When ScMgIn (space group No. 189) is calculated with DFT (r2SCAN), the elongation at peak tensile stress is 28 % and the c-axis ideal tensile strength σ_ideal is 13.3 GPa.

We ran DFT (r2SCAN) on Li₆CoCl₈ (space group No. 225) and found that its elongation at peak tensile stress is 20 % and its [100] ideal tensile strength is 3.06 GPa.